Simulation summary

Compound; Space group; Case; Method; Remark; Result
monoclinic hafnium(IV) oxide; No. 14; tantalum–scandium complex (Ta_Hf–Sc_Hf), most favourable atomic arrangement for each defect charge; hybrid DFT (HSE06); "the supercell may bias an open shell's anisotropy; its two charges lie on unlike sites or axes; not checked against measurements"; "(+1/0) charge transition level above the VBM at -1.5% hydrostatic volume change 0.376 eV; (+1/0) charge transition level above the VBM at +1.5% hydrostatic volume change 0.395 eV; CTL (+1/0) referenced to the valence band edge, -2% in-plane biaxial strain on (001) 0.425 eV; CTL (+1/0) referenced to the valence band edge, +2% in-plane biaxial strain on (001) 0.379 eV; thermodynamic transition level ε(+1/0) relative to the valence band maximum, uniaxial stress along [100] giving -1% strain 0.392 eV; thermodynamic transition level ε(+1/0) relative to the valence band maximum, uniaxial stress along [100] giving +1% strain 0.369 eV"
amorphous In-Ga oxide (In:Ga = 2:1); -; In atom (bonded to 6 O at 2.08 to 2.41 Å), defect-free, quenched sample 3; HSE06 on r2SCAN geometries; "such values missed their lab check, which had only other elements; a learned potential made the glass"; ¹¹⁵In quadrupole coupling C_Q (eQV_zz/h) 329 MHz
gaseous AlCl(NEtMe); -; name: chloro(ethylmethylamido)aluminium; binary-encounter-Bethe (BEB) theory on G0W0 levels//ωB97X-D3(BJ); not checked against measurements; "k_ion (Maxwellian electrons, kBT = 2 eV) 6.8e-16 m³/s; k_ion (Maxwellian electrons, kBT = 3 eV) 4.7e-15 m³/s; k_ion (Maxwellian electrons, kBT = 5 eV) 2.8e-14 m³/s; k_ion (Maxwellian electrons, kBT = 10 eV) 1.3e-13 m³/s"
bare MgO(100); -; "C atom (bonded to N and 3 C; one of 2 alike) of intact adsorbed SiH2(NHtBu)2, coverage 0.71 per nm²"; HSE06 ΔSCF on r2SCAN+rVV10 geometries; its lab check passed, but had no case like this; EB(C 1s) (adsorbate-free surface E_vac = 0, calibrated to one experimental line) 290.61 eV
elemental silicon; -; selenium–platinum complex (Se_Si–Pt_Si), charge +1, spin 1/2, about C1 symmetry, nucleus: Si with 4 Si at 2.35 to 2.38 Å, 3.85 Å from the atom with the most spin; r2SCAN on HSE06 geometries; "sensitive to the k-mesh; rough, as it's sensitive to the k-mesh; the isotropic part lacks core polarization"; "isotropic HFCC of ²⁹Si -35.4 MHz; axial spin-dipolar term b of the ²⁹Si A-tensor (A∥ = a_iso + 2b) -4.35 MHz"
Cl on O's site in amorphous In-Ga oxide (In:Ga = 1:1); -; -; DD-PBE0; "a learned potential made the glass; not checked against measurements; the sites that gave a value needn't be typical"; standard deviation over sites of the Fermi level, counted upwards from the conduction band minimum, at which the ion takes two electrons and parts into a neutral O vacancy and a distant ion (charge +1) 0.39 eV
N-for-O substitution in amorphous In-Zn oxide with 5 In to every 1 Zn; -; at an O site with original In–O bond lengths of 2.05, 2.09 and 2.09 Å; DFT (r2SCAN); "a learned potential made the glass; not checked against measurements, and a related check on crystals missed; one site in one model; may include the glass's own relaxation; in a larger cell the conduction band may take its electrons; includes a lasting rearrangement of the glass"; transition level ε(+1/-1) measured from the VBM 0.62 eV
CHCHCHCHCO_ads on platinum (111); -; -; optB88-vdW//rev-vdW-DF2; the same calculation in rev-vdW-DF2 missed its lab check; formation energy relative to CH4(g), H2O(g) and H2(g) 5.09 eV